{"formula": "tetragonal CuSbSiTe4", "sg": "I-4", "xc": "LDA", "remark": "without LO-TO splitting", "highest Γ-point phonon frequency [cm^-1]": 349}
{"formula": "Li4AgCl5", "sg": "R3m", "case": "+1% uniaxial strain along [1-100]", "xc": "PBEsol", "volume per atom [Å^3/atom]": 21}
{"formula": "triclinic MgCdHgSeTe2", "sg": "P1", "xc": "LDA", "volume per atom [Å^3/atom]": 31}
{"formula": "cubic TaInF6", "sg": "Fm-3m", "xc": "MS-PBEl", "volume per atom [Å^3/atom]": 27}
{"formula": "chalcopyrite MgSiAs2", "sg": "I-42d", "case": "at 0.5 GPa", "xc": "r²SCAN", "static k value": 11}
{"formula": "tetragonal Rb2KPdCl6", "sg": "I4/m", "xc": "r²SCAN", "electronic density of states near the Fermi level (within about 0.4 eV) [states/eV per atom]": 0.294, "highest Gamma-point phonon wavenumber of the calculated cell [cm^-1]": 316.1}
{"formula": "LaPtGe3", "sg": "I4mm", "xc": "PBEsol", "theoretical band gap [eV]": 0.0}
{"formula": "Rb2Te5", "sg": "C2/m", "xc": "r²SCAN", "wavenumber of the lowest-lying optical phonon at the Brillouin zone centre (negative if imaginary) [cm^-1]": 42.83}
{"formula": "BaSrPtZn", "sg": "R3m", "xc": "SevenNet-l3i5 (machine-learned potential)", "formation enthalpy [eV atom⁻¹]": -0.7}
{"formula": "rhombohedral Ag4CaSb2", "sg": "R-3m", "xc": "PBEsol", "remark": "without LO-TO splitting", "highest Γ-point phonon frequency [cm^-1]": 167}
{"formula": "tetragonal CaHfIr2Al", "sg": "I-4m2", "xc": "r²SCAN", "crystallographic density D_x [g/cm³]": 10.48, "average nearest-neighbor distance [Å]": 2.716, "cell parameter a [Å]": 4.193, "c-axis length [Å]": 11.36, "mean distance between the hafnium site and the 4 closest atoms [Å]": 2.612}
{"formula": "W3Ti", "sg": "Pmm2", "xc": "HSE06", "volume per atom [Å^3/atom]": 16}